First-principles data

When the gas-phase reaction AuMe(PF3) → AuMe + PF3 is calculated with CCSD(T)//PBE0-D3(BJ), the bond dissociation energy at 298 K (as an enthalpy) is 135.2 kJ mol⁻¹.

When the gas-phase reaction Ba(MeCp)2 → Ba(MeCp) + MeCp is calculated with ωB97M(2)//PBE0-D3(BJ) (remark: not checked against measurements), the bond dissociation energy at 298 K (as an enthalpy) is 360.5 kJ mol⁻¹.

We ran ωB97M-V//PBE0-D3(BJ) on the gas-phase reaction IrH(PF3)4 → Ir(PF3)4 + H (remark: not checked against measurements) and found that its bond dissociation energy at 298 K (as an enthalpy) is 356.1 kJ mol⁻¹, its Gibbs energy change on reaction at 298 K and 1 bar is 312 kJ mol⁻¹, its Gibbs energy change on reaction at 500 K and 1 bar is 282 kJ mol⁻¹ and its Gibbs energy change on reaction at 700 K and 1 bar is 252 kJ mol⁻¹.

We ran PBE0-D3(BJ) on the gas-phase reaction WCl5(OH) → WCl5 + OH (remark: not checked against measurements; spin-orbit coupling is treated only roughly) and found that its bond dissociation energy at 298 K (as an enthalpy) is 274.0 kJ mol⁻¹ and its entropy of reaction at 298 K and 1 bar is 151 J/(mol K).

We ran r²SCAN-D4//PBE0-D3(BJ) on the gas-phase reaction SnH3(OEt) → SnH3 + OEt (remark: not checked against measurements) and found that its bond dissociation energy at 298 K (as an enthalpy) is 296.6 kJ mol⁻¹.

When the gas-phase reaction SnH3Br → SnH2Br + H is calculated with r²SCAN-D4//PBE0-D3(BJ), the bond dissociation energy at 298 K (as an enthalpy) is 295.6 kJ mol⁻¹.

When the gas-phase reaction Ga(hmds)3 → Ga(hmds)2 + hmds (hmds: bis(trimethylsilyl)amido) is calculated with r²SCAN-D4//PBE0-D3(BJ) (remark: not checked against measurements), the bond dissociation energy at 298 K (as an enthalpy) is 361.1 kJ mol⁻¹.

We ran CCSD(T)//PBE0-D3(BJ) on the gas-phase reaction SiCl3(StBu) → SiCl3 + StBu (remark: not checked against measurements) and found that its bond dissociation energy at 298 K (as an enthalpy) is 362.7 kJ mol⁻¹.

When the gas-phase reaction AlBr3(PH3) → AlBr3 + PH3 is calculated with ωB97M(2)//PBE0-D3(BJ) (remark: this method missed its lab check), the bond dissociation energy at 298 K (as an enthalpy) is 73.8 kJ mol⁻¹.

We ran ωB97M-V//PBE0-D3(BJ) on the gas-phase reaction TeHEt → TeH + Et (remark: spin-orbit coupling is treated only roughly) and found that its bond dissociation energy at 298 K (as an enthalpy) is 207.4 kJ mol⁻¹, its Gibbs energy change on reaction at 298 K and 1 bar is 162 kJ mol⁻¹, its Gibbs energy change on reaction at 500 K and 1 bar is 131 kJ mol⁻¹ and its Gibbs energy change on reaction at 700 K and 1 bar is 100 kJ mol⁻¹.

When the gas-phase reaction SiH(OMe)3 → SiH(OMe)2 + OMe is calculated with ωB97M(2)//PBE0-D3(BJ) (remark: not checked against measurements), the bond dissociation energy at 298 K (as an enthalpy) is 510.3 kJ mol⁻¹.

We ran PBE0-D3(BJ) on the gas-phase reaction TaBr → Ta + Br (remark: spin-orbit coupling is treated only roughly; a ground state's spin is unsure) and found that its bond dissociation energy at 298 K (as an enthalpy) is 344.8 kJ mol⁻¹ and its entropy of reaction at 298 K and 1 bar is 92 J/(mol K).

We ran r²SCAN-D4//PBE0-D3(BJ) on the gas-phase reaction GeHF3 → GeF3 + H and found that its bond dissociation energy at 298 K (as an enthalpy) is 343.3 kJ mol⁻¹.

When the gas-phase reaction MoCpMe(CO)3 → MoCpMe(CO)2 + CO is calculated with PBE0-D3(BJ) (remark: this method missed its lab check), the bond dissociation energy at 298 K (as an enthalpy) is 173.0 kJ mol⁻¹ and the entropy of reaction at 298 K and 1 bar is 161 J/(mol K).

When the gas-phase reaction SiHMe(OEt)2 → SiMe(OEt)2 + H is calculated with ωB97M-V//PBE0-D3(BJ), the bond dissociation energy at 298 K (as an enthalpy) is 405.6 kJ mol⁻¹, the Gibbs energy change on reaction at 298 K and 1 bar is 369 kJ mol⁻¹, the Gibbs energy change on reaction at 500 K and 1 bar is 344 kJ mol⁻¹ and the Gibbs energy change on reaction at 700 K and 1 bar is 319 kJ mol⁻¹.

When the gas-phase reaction Ru(CO)4(PMe3) → Ru(CO)4 + PMe3 is calculated with r²SCAN-D4//PBE0-D3(BJ) (remark: this method missed its lab check), the bond dissociation energy at 298 K (as an enthalpy) is 199.6 kJ mol⁻¹.